Within PBEsol, Pt$_{5}$PdGe$_{3}$ (Amm2) (remark: doubtful: the cell and its end members may not have kept one structure) is found to have a ΔE$_{mix}$ vs. P$\bar{6}$2m Pt$_{2}$Ge and P$\bar{6}$2m Pd$_{2}$Ge of -15.32 meV atom⁻¹.